{"formula": "Y₆TaO₁₂", "sg": "No. 148", "xc": "TPSS", "near-Fermi-level density of states (DOS, window half-width ≈ 0.4 eV) [states/eV per atom]": 0.598}
{"formula": "NaPrTiO₄(100) surface", "sg": "No. 129", "case": "7.4 Å thin film", "xc": "DFT (PBEsol)", "net magnetic moment μ [μB/atom]": 0.29}
{"formula": "TiWCoPt", "sg": "No. 47", "case": "neutral cobalt vacancy, 32-site supercell", "xc": "hybrid DFT (HSE06)", "near-Fermi-level density of states (DOS, window half-width ≈ 0.4 eV) [states/eV per atom]": 0.632}
{"formula": "Ba₂Sr₂IrS₆", "sg": "No. 155", "xc": "DFT (PBEsol)", "mean atomic volume [Å^3/atom]": 24.5}
{"formula": "ordered Sn₀.₃₇₅Ge₀.₄₃₇₅Si₀.₁₈₇₅", "sg": "No. 6", "case": "neutral native silicon interstitial, 32-atom host supercell, chemical potentials taken from the elemental phases", "xc": "hybrid DFT (HSE06)", "remark": "doubtful: it includes the strain energy of another functional's geometry", "ΔEf [eV]": 2.38}
{"formula": "LaCrOSe2", "sg": "C2/m", "xc": "DFT (r2SCAN)", "net magnetic moment μ [μB/atom]": 0.60}
{"formula": "Ta₅W₃(110) surface", "sg": "No. 123", "case": "9.1 Å thin film", "xc": "r2SCAN+SOC", "surface formation energy [J m⁻²]": 2.91}
{"formula": "ordered In₀.₇₅Ga₀.₁₂₅Al₀.₁₂₅N", "sg": "No. 156", "case": "neutral interstitial helium, 32-atom host supercell, chemical potentials taken from the elemental phases", "xc": "DFT (r2SCAN)", "ΔEf [eV]": 1.16}
{"formula": "Rb2NiSb2", "sg": "Cmcm", "case": "(100) surface, 14.7 Å film", "xc": "hybrid DFT (HSE06)", "ionization potential (IP) [eV]": 3.30}
{"formula": "LiBr", "case": "(112̄0)-oriented slab, roughly 8 Å in thickness, outermost Br sites occupied by I", "xc": "MS2", "computed band gap [eV]": 5.31}
{"formula": "Mg₂SiO₄", "sg": "No. 164", "case": "hydrogen replacing oxygen (site 1 of 2), on 1 of 24 sublattice sites", "xc": "hybrid DFT (HSE06)", "computed widest DOS gap near the Fermi level EF [eV]": 3.778, "computed HOMO-LUMO energy gap ΔEHL [eV]": 2.302, "total spin moment per cell [μB]": 1, "maximum spin magnetic moment on a single atom [μB]": 0.292, "observed": "undoped Mg2SiO4 (forsterite, Pnma): band gap = 8.7 eV (300 K, normal-incidence specular reflectance)"}
{"formula": "ScTi₃AsP", "sg": "No. 38", "xc": "DFT (r2SCAN)", "average distance d_avg from P to the 9 nearest atoms [Å]": 2.671}
{"formula": "TiCo₂P₂(112̄0) surface", "sg": "No. 164", "case": "3.6 Å thin film", "xc": "PBEsol+DMFT", "largest instantaneous d-shell moment m_inst [μB]": 1.609}
{"formula": "MgInF5", "sg": "C2/c", "case": "Pb substituting for In, 1 in 4", "xc": "DFT (PBEsol)", "computed widest DOS gap near the Fermi level EF [eV]": 2.856, "computed HOMO-LUMO energy gap ΔEHL [eV]": 0.118}
{"formula": "LiSrSb", "sg": "No. 129", "xc": "HSE12", "computed band gap [eV]": 1.45}
{"formula": "BaSrZn2Sn2", "sg": "P-3m1", "xc": "hybrid DFT (HSE06)", "near-Fermi-level density of states (DOS, window half-width ≈ 0.2 eV) [states/eV per atom]": 0.141}
{"formula": "CdGePAs(010) surface", "sg": "No. 9", "case": "12.4 Å thin film", "xc": "hybrid DFT (HSE06)", "mean distance to the closest neighbouring atom [Å]": 2.413, "film thickness (nucleus to nucleus) [Å]": 11.40, "minimum interatomic distance [Å]": 2.299}
{"formula": "In₂GaPAs₂", "sg": "No. 6", "case": "neutral antisite indium on the gallium sublattice (next to 3 As and 1 P), 24-site supercell", "xc": "DFT (r2SCAN)", "mean outward displacement of first-shell atoms from the defect site [Å]": 0.119, "max. displacement of host atoms [Å]": 0.141}
{"formula": "β-Po(101̄0) surface", "case": "8.2 Å thin film", "xc": "DFT (r2SCAN)", "ionization potential (IP) [eV]": 4.55}
{"formula": "Sc2Rh5B2Ge", "sg": "P4/mbm", "case": "Ta substituting for Sc, 1 in 8", "xc": "DFT (r2SCAN)", "lattice constant a [Å]": 9.104, "lattice constant c [Å]": 3.167, "average nearest-neighbor distance at the 17-coordinate dopant site [Å]": 2.900, "lattice volume change on a per-atom basis [%]": -0.115}
{"formula": "alpha-NaVO₃", "xc": "hybrid DFT (HSE06)", "enthalpy of formation [eV/atom]": -2.39, "observed": "formation enthalpy = -1151 kJ/mol (298 K)"}
{"formula": "ordered Ga₀.₆Al₀.₄As₀.₆Sb₀.₄", "sg": "No. 8", "case": "tellurium replacing arsenic (next to 1 Al and 3 Ga), on 1 of 9 sublattice sites", "xc": "DFT (PBEsol)", "remark": "doubtful", "ΔE_sub [eV]": 0.78}
{"formula": "Ca₂AgAu₃Si₂S₈", "sg": "No. 3", "xc": "DFT (r2SCAN)", "mean atomic volume [Å^3/atom]": 23.0}
{"formula": "Pd2Bi", "sg": "P-62m", "xc": "PET-MAD-S 1.6 (machine-learned potential)", "elastic stiffness c44 [GPa]": 11.43, "Poisson's ratio (Voigt–Reuss–Hill average)": 0.436, "polycrystalline longitudinal sound velocity [km/s]": 3.247, "transverse wave speed cT in a polycrystalline solid [km/s]": 1.090, "Debye temperature derived from elastic moduli [K]": 138.8}
{"formula": "In₂AlNAs₂", "sg": "No. 156", "xc": "PET-MAD-S 1.6 (machine-learned potential)", "shear modulus (VRH average) [GPa]": 34.51, "modulus of elasticity (Hill average) [GPa]": 89.93, "elastic stiffness c11 [GPa]": 127.1, "elastic stiffness c12 [GPa]": 50.11, "elastic stiffness c13 [GPa]": 44.78, "elastic stiffness c33 [GPa]": 152.2}
{"formula": "Zn₃Ga₂Ge₃N₈", "sg": "No. 35", "case": "cadmium replacing gallium (site 1 of 2), on 1 of 4 sublattice sites", "xc": "r2SCAN+SOC", "near-Fermi-level density of states (DOS, window half-width ≈ 0.4 eV) [states/eV per atom]": 0.100}
{"formula": "ordered Ba₀.₅Sr₀.₅Se₀.₂₅Te₀.₇₅", "sg": "No. 65", "xc": "DFT (PBEsol)", "compression modulus [GPa]": 36}
{"formula": "Sc4HfAl2", "sg": "R-3m", "case": "(0001) surface, 21.8 Å film", "xc": "optB88-vdW", "near-Fermi-level density of states (DOS, window half-width ≈ 0.2 eV) [states/eV per atom]": 1.232}
{"formula": "Y₂PdGa", "sg": "No. 123", "case": "aluminum replacing gallium, on 1 of 8 sublattice sites", "xc": "DFT (r2SCAN)", "lattice constant a [Å]": 3.529, "lattice constant c [Å]": 7.131, "average nearest-neighbor distance at the 8-coordinate dopant site [Å]": 3.129, "lattice volume change on a per-atom basis [%]": 0.216}
{"formula": "ordered Mg₀.₅Zn₀.₅Ni₂", "sg": "No. 216", "case": "silver replacing zinc, on 1 of 4 sublattice sites", "xc": "DFT (r2SCAN)", "near-Fermi-level density of states (DOS, window half-width ≈ 0.4 eV) [states/eV per atom]": 0.894}
{"formula": "BaMgZnGa₂", "sg": "No. 119", "xc": "DFT (PBEsol)", "compression modulus [GPa]": 47}
{"formula": "WPO₅", "sg": "No. 15", "case": "chlorine replacing oxygen (site 2 of 3), on 1 of 20 sublattice sites", "xc": "DFT (PBEsol)", "ΔE_sub [eV]": 3.48}